Computed values

(100) monoclinic intermetallic AuIn4 surface (space group C2/m, monoclinic), t_film = 12.1 Å; PBEsol; calculated Eg 0.00 eV
(010) monoclinic intermetallic Ru2PtNi surface (space group Cm, monoclinic), t_film = 8.0 Å; PBEsol; surface energy σ 2.92 J/m2
rhombohedral GeBi2Se4 (space group R3m, rhombohedral), atomically thin sheet, 2 layers thick; rev-vdW-DF2; calculated Eg 0.00 eV
(10-10) trigonal intermetallic NiZnSn2 surface (space group P-3m1, trigonal), t_film = 14.4 Å; PET-OMat-S (machine-learned potential); surface energy σ 0.73 J/m2
(001) cubic molybdenum(IV) oxide surface (space group Fd-3m, cubic), t_film = 6.1 Å; BLYP; near-Fermi-level density of states (DOS, window half-width ≈ 0.2 eV) 0.452 states/eV per atom
monoclinic Ga3Al2AsSb4 (space group Cm, monoclinic); r2SCAN; unit cell dimension a 14.20 angstrom; lattice constant b 4.285 angstrom; cell length c 10.49 angstrom; mass per unit volume 4.936 g/cm^3; average distance from each atom to its closest neighbor 2.585 angstrom; conventional unit cell angle β 119.6 °
orthorhombic Sc4InN5 (scandium indium nitride) (space group Immm, orthorhombic), (010) surface plane, t_film = 9.1 Å; PBE; surface energy σ 1.04 J/m2
monoclinic In3Al2P3As2 (space group Cm, monoclinic); PET-OMat-S (machine-learned potential); minimum optical phonon frequency ω_min at the Γ point (imaginary modes negative) 49.56 1/cm